Simulation summary

[PW91] AlIn2PSb2 in P3m1, #156: lowest optical phonon at the zone centre (negative if imaginary) = 38.31 cm⁻¹
[PBE] MoSiC2 in P63mc, #186: lowest optical phonon at the zone centre (negative if imaginary) = 79.43 cm⁻¹
[MACE-MPA-0 (machine-learned potential)] MoZrO5 in Pm, #6: lowest optical phonon at the zone centre (negative if imaginary) = -228.7 cm⁻¹
[PBE] ordered Ge0.25Si0.75 in P-4m2, #115: lowest optical phonon at the zone centre (negative if imaginary) = 121.7 cm⁻¹
[PBEsol] antifluorite dirubidium sulfide in Fm-3m, #225, at 3 GPa: lowest optical phonon at the zone centre (negative if imaginary) = 98.07 cm⁻¹, mean electronic relative permittivity = 3.375, long-wavelength refractive index (mean over directions) = 1.837, birefringence (extraordinary less ordinary index) = 0.000
[PBEsol] Mg3Cd3S5Se in Pmm2, #25: lowest optical phonon at the zone centre (negative if imaginary) = 48.97 cm⁻¹
[LDA] ordered Sn0.5Ge0.5O in P4/nmm, #129, +4.5% biaxial strain in the (001) plane, other dimensions held: lowest optical phonon at the zone centre (negative if imaginary) = -149.5 cm⁻¹
[PBE] ordered In1.5Ga0.5S3 in R3, #146: lowest optical phonon at the zone centre (negative if imaginary) = 58.22 cm⁻¹
[Tersoff (force field)] ordered Si0.5Ge0.5 in Pmma, #51, -2% biaxial strain in the (100) plane: lowest optical phonon at the zone centre (negative if imaginary) = 179.4 cm⁻¹
[CHGNet 0.3.0 (machine-learned potential)] MoTiCa2O6 in P4/mmm, #123: lowest optical phonon at the zone centre (negative if imaginary) = -183.0 cm⁻¹
[PBEsol] ordered Zr0.5Ti0.5Te2, sheet, +1.2% biaxial strain in its plane (remark: doubtful): lowest optical phonon at the zone centre (negative if imaginary) = -201.6 cm⁻¹
[PET-OMat-S (machine-learned potential)] PdNi3GeSi3 in Pm, #6: lowest optical phonon at the zone centre (negative if imaginary) = 119.7 cm⁻¹
[MACE-MPA-0 (machine-learned potential)] BiInC3N6 in R3c, #161: lowest optical phonon at the zone centre (negative if imaginary) = 50.66 cm⁻¹
[PET-OMat-S (machine-learned potential)] RuCo3GeSi3 in R3: lowest optical phonon at the zone centre (negative if imaginary) = 144.2 cm⁻¹
[PBE] indium(II) sulfide, sheet: lowest optical phonon at the zone centre (negative if imaginary) = 43.84 cm⁻¹
[MACE-MPA-0 (machine-learned potential)] InY2ScO6 in R3, #146: lowest optical phonon at the zone centre (negative if imaginary) = 141.8 cm⁻¹
[LDA] Ca2PBr in P-6m2, #187: lowest optical phonon at the zone centre (negative if imaginary) = 93.04 cm⁻¹
[PBE] RbO4Cl in F-43m, #216, on the lattice of CsO4Cl: lowest optical phonon at the zone centre (negative if imaginary) = -59.14 cm⁻¹, mean electronic relative permittivity = 1.938
[EAM (force field)] Pt5Pd in P-6m2, #187: lowest optical phonon at the zone centre (negative if imaginary) = 30.89 cm⁻¹
[PET-MAD-S 1.6 (machine-learned potential)] Al2CuIr in P4/mmm, #123, at 8 GPa: lowest optical phonon at the zone centre (negative if imaginary) = 133.2 cm⁻¹
[SevenNet-l3i5 (machine-learned potential)] SiZrO4 in I-4m2: lowest optical phonon at the zone centre (negative if imaginary) = -116.0 cm⁻¹
[PET-OMat-S (machine-learned potential)] Cu3Co in Cmmm, #65: lowest optical phonon at the zone centre (negative if imaginary) = 117.8 cm⁻¹
[GFN1-xTB (tight binding)] h-BN in P63/mmc, +1.5% biaxial strain in the (0001) plane: lowest optical phonon at the zone centre (negative if imaginary) = 20.28 cm⁻¹
[PBEsol] ordered Cs0.5K0.5Cl in R-3m, #166, -0.5% biaxial strain in the (0001) plane: lowest optical phonon at the zone centre (negative if imaginary) = 69.22 cm⁻¹, mean electronic relative permittivity = 2.479, long-wavelength refractive index (mean over directions) = 1.574, birefringence (extraordinary less ordinary index) = 0.006